Crystal; Symmetry; System; Functional; Density of states within about 0.2 eV of the Fermi level [states/eV per atom]; Energy relative to the unstrained cell [meV/atom]; Shear stress [GPa]
scandium disilicide (ScSi2); Cmcm; +1.5% shear strain between [010] and [100]; GGA-PBEsol; 0.370; 0.981; 1.278